HSE06 at r2SCAN's lattice predicts that interstitial H in anatase TiO2 (space group I41/amd) (charge +1, Cs symmetry) has a H–O bond length at the defect of 0.972 Å and a d(H···O) from the defect H to the closest acceptor it faces of 2.101 Å.